Computed values

compound & symmetry & system & functional & result & experiment \\
\hline
CuNi$_{3}$ & - & thin (111)-oriented layer, about 8 Å thick & DFT-PBE & density of states N(E) averaged over approximately E$_{F}$ ± 0.2 eV 1.300 states/eV per atom; spin polarization near the Fermi level -67.34 %; largest atomic spin magnetic moment 0.536 Bohr magnetons & - \\
orthorhombic In$_{3}$GaN$_{2}$As$_{2}$ & Fmm2 & - & DFT-PBEsol & volume per atom 19.8 Å³/atom & - \\
chalcopyrite AgInTe$_{2}$(110) surface & - & 4.6 Å film & HSE06@PBE & computed E$_{gap}$ 2.21 eV & bulk AgInTe2 (chalcopyrite, I-42d): band gap = 0.96 eV \\
cubic Laves phase SrPd$_{2}$ & Fd$\bar{3}$m & Co substitutional on Pd, 1 in 16 & WC & energy of substitution 1.92 eV & - \\